Formula  Symmetry  Method  Result
orthorhombic Dy2SiO4Se  Pbcm  r2SCAN shifted to the HSE06 gap  refractive index na at 589 nm 2.25; index of refraction along b at a wavelength of 589 nm 2.25; refractive index at 589 nm for light polarized along c 2.22
Ta2Ir2InSb  I-42d  r2SCAN shifted to the HSE06 gap  ordinary refractive index at 589 nm 4.95; refractive index at 589 nm for light polarized along c 4.96
triclinic Ca5AlTi3NbSi5O25  P-1  r2SCAN shifted to the HSE06 gap  refractive index at 589 nm for light polarized at 37° to a 1.88; refractive index at 589 nm at 38° to the c axis 1.90; index of refraction at 5° to the b-axis for a wavelength of 589 nm 2.03
NaLi2Rh3O6  C2/m  r2SCAN shifted to the HSE06 gap  refractive index at 589 nm at 37° to the c axis 2.22; index of refraction along b at a wavelength of 589 nm 2.58; refractive index at 589 nm for light polarized at 48° to a 2.58
monoclinic FrLiPbS2  C2/m  r2SCAN+rVV10 shifted to the HSE06 gap  refractive index at 589 nm at 24° to the c axis 2.35; index of refraction along b at a wavelength of 589 nm 2.41; refractive index at 589 nm for light polarized at 25° to a 2.43
monoclinic BiMnF5  C2/c  r2SCAN+U shifted to the HSE06 gap  refractive index na at 589 nm 1.72; index of refraction along b at a wavelength of 589 nm 1.75; RI (λ = 589 nm, ⊥ ab plane) 1.77
monoclinic FeV2Se4  Cm  r2SCAN shifted to the HSE06 gap  refractive index at 589 nm at 54° to the c axis 3.15; index of refraction along b at a wavelength of 589 nm 3.35; refractive index at 589 nm for light polarized at 28° to a 3.36
monoclinic CsLuGeS3  P21/m  r2SCAN+rVV10 shifted to the HSE06 gap  refractive index at 589 nm at 8° to the c axis 2.37; n(589 nm) nearly ⊥ bc 2.68; index of refraction along b at a wavelength of 589 nm 3.16
monoclinic Na3TcN3  P21/c  r2SCAN shifted to the HSE06 gap  refractive index at 589 nm at 35° to the c axis 2.08; index of refraction along b at a wavelength of 589 nm 2.42; refractive index at 589 nm for light polarized at 40° to a 2.66
C10H8I2N2Pd  C2/c  r2SCAN+rVV10 shifted to the HSE06 gap  refractive index at 589 nm at 26° to the c axis 1.79; index of refraction along b at a wavelength of 589 nm 2.40; refractive index at 589 nm for light polarized at 45° to a 2.46
tetragonal Ra2AuInO4  P4/mmm  r2SCAN shifted to the HSE06 gap  ordinary refractive index at 589 nm 2.11; refractive index at 589 nm for light polarized along c 2.24
orthorhombic WO(PO4)  Fddd  r2SCAN+U shifted to the HSE06 gap  refractive index na at 589 nm 2.04; index of refraction along b at a wavelength of 589 nm 2.14; refractive index at 589 nm for light polarized along c 2.07
rhombohedral Ca3As2 (calcium arsenide)  R-3c  r2SCAN+rVV10 shifted to the HSE06 gap  ordinary refractive index at 589 nm 3.15; refractive index at 589 nm for light polarized along c 3.44
tetragonal Fr2SeCl4  I4/mmm  r2SCAN+rVV10 shifted to the HSE06 gap  ordinary refractive index at 589 nm 1.98; refractive index at 589 nm for light polarized along c 1.62
orthorhombic Sr2MgBiSb  Cmc21  r2SCAN+rVV10 shifted to the HSE06 gap  refractive index na at 589 nm 3.85; index of refraction along b at a wavelength of 589 nm 3.90; refractive index at 589 nm for light polarized along c 3.81
UH2Te  Pmmn  r2SCAN shifted to the HSE06 gap  refractive index na at 589 nm 3.71; index of refraction along b at a wavelength of 589 nm 3.51; refractive index at 589 nm for light polarized along c 3.86
RbBeAsO4  Pna21  r2SCAN shifted to the HSE06 gap  refractive index na at 589 nm 1.64; index of refraction along b at a wavelength of 589 nm 1.63; refractive index at 589 nm for light polarized along c 1.63
monoclinic Hg2Te2O7  C2/c  r2SCAN shifted to the HSE06 gap  refractive index at 589 nm at 27° to the c axis 2.23; index of refraction along b at a wavelength of 589 nm 2.30; refractive index at 589 nm for light polarized at 50° to a 2.37
CsBa2MoF8  P2/m  r2SCAN+U shifted to the HSE06 gap  refractive index at 589 nm for light polarized at 25° to a 1.56; refractive index at 589 nm at 34° to the c axis 1.59; index of refraction along b at a wavelength of 589 nm 1.60
PbIn2S4  Pnma  r2SCAN shifted to the HSE06 gap  refractive index na at 589 nm 3.32; index of refraction along b at a wavelength of 589 nm 3.27; refractive index at 589 nm for light polarized along c 3.31
K2PbCl2F2  I4/mmm  r2SCAN+rVV10 shifted to the HSE06 gap  ordinary refractive index at 589 nm 1.67; refractive index at 589 nm for light polarized along c 1.79
K(H3PO4)(H2PO4)  P21/c  r2SCAN shifted to the HSE06 gap  index of refraction along b at a wavelength of 589 nm 1.48; refractive index at 589 nm for light polarized at 54° to a 1.50; refractive index at 589 nm at 29° to the c axis 1.52
Tl2UCl5F  Cm  r2SCAN+rVV10 shifted to the HSE06 gap  n(589 nm) nearly ⊥ bc 1.87; index of refraction along b at a wavelength of 589 nm 1.87; refractive index at 589 nm at 9° to the c axis 1.88
trigonal CoPtF6  P-31c  r2SCAN+U shifted to the HSE06 gap  ordinary refractive index at 589 nm 1.84; refractive index at 589 nm for light polarized along c 1.88